Computed values

We ran r²SCAN+rVV10 on a surface Ni atom (bonded to 6 Al and 4 Ni, and to Mo of the adsorbate; 0.1 Å below the adsorbate-free surface's top heavy atom; one of 2 alike) beside reacted Mo(CO)6 (split into C5MoO5 (on Al and Ni) and CO (on Ni)) on clean NiAl(110) slab (adsorption density 1.08 nm⁻²) (remark: other products may be lower) and found that its shortest bond length Ni-Al is 2.42 Å, its longest bond length Ni-Al is 2.50 Å, its shortest bond length Ni-Ni is 2.79 Å, its longest bond length Ni-Ni is 2.93 Å and its bond length Ni-Mo (to the adsorbate) is 2.90 Å.